Calculated properties

| formula | space group | system | theory | remark | result | experiment |
|---|---|---|---|---|---|---|
| TaCoIr | P63/mmc | - | HSE06 hybrid DFT | - | mean atomic volume 14 Å³ per atom | - |
| Ba2Au3In4Ga | P-4m2, no. 115 | under biaxial strain of -1.5% in the (100) plane, other dimensions fixed | r2SCAN meta-GGA | doubtful | E(ε) − E(0) 5.690 meV/atom | - |
| W3Sn | Pm-3n, no. 223 | - | PET-OMat-S (machine-learned potential) | - | formation energy from the elements 0.4 eV/atom | - |
| DyZnSi | P-6m2 | - | MACE-MPA-0 (machine-learned potential) | - | Hill shear modulus 63.26 GPa; modulus of elasticity (Hill average) 153.7 GPa; C11 200.0 GPa; C12 52.66 GPa; C13 47.41 GPa; C33 130.1 GPa | - |
| La4As2SbBi | P2/m | - | HSE06 hybrid DFT | doubtful: it includes the strain energy of another functional's geometry | formation energy from the elements -1.6 eV/atom | - |
| zircon-type LuPO4 | I4_1/amd, no. 141 | - | r2SCAN meta-GGA | - | strong-absorption onset (α = 10 μm⁻¹) 7.382 eV; R(589 nm) 8.187 %; real refractive index (589 nm) 1.802; optical extinction coefficient at a wavelength of 589 nm 0.000; real refractive index (193 nm) 2.092; optical extinction coefficient at a wavelength of 193 nm 0.000 | refractive index 1.675 (at 589 nm, in the basal plane) |
| MgCrMn2B4 | Pmmm, no. 47 | - | HISS | - | mean atomic volume 9 Å³ per atom | - |
| KRbSe2O8F2 | P1 | -3% biaxial strain in the (010) plane | HSE06 hybrid DFT | - | theoretical Eg (direct) 5.706 eV | - |
| Y3Ni2Hg3 | P-62m | - | MACE-MPA-0 (machine-learned potential) | - | C44 29.98 GPa; Poisson's ratio (Voigt–Reuss–Hill average) 0.321; longitudinal wave speed cL in a polycrystal 3.349 km/s; polycrystalline shear wave velocity 1.720 km/s; ΘD (elastic) 204.9 K | - |
| Sr2NH | Fd-3m, no. 227 | lattice parameters set to Sr2NF values | HSE06 hybrid DFT | - | effective mass of electrons 0.68 m_e | - |
| Y2S2Se | Immm | - | DFT (PBEsol) | - | K0 54 GPa | - |
| K2ZrTiO6 | Cm, no. 8 | - | DFT (PBEsol) | - | effective mass of electrons 1.40 m_e | - |